{"formula": "a-InGaZnO4", "case": "O atom (bonded to 1 In, 1 Ga and 1 Zn; 2.63 Å from the defect) at interstitial H (charge -1; as H on metal; nearest metals Ga at 1.8 Å, In at 2.0 Å, Zn at 2.3 Å, Ga at 2.9 Å and In at 3.2 Å)", "xc": "LAK on r2SCAN geometries", "remark": "such values missed their lab check; a learned potential made the glass; usually not the lowest form at this charge; includes a lasting rearrangement of the glass", "C_Q(¹⁷O) [MHz]": 4.98}